Computed values

ordered Ga0.5Al0.5As (P3m1)
functional: DFT-PBEsol
lowest optical phonon frequency at Γ (imaginary shown as negative): 59.83 1/cm

AsBiW (Pmn21), fixed WSbBi cell
functional: DFT-PBE
remark: doubtful: the cells may differ in a second way, such as a distortion that only some of them made, so their differences needn't come from the stated change
D(E) averaged from about 0.2 eV below to about 0.2 eV above EF: 0.471 states/eV per atom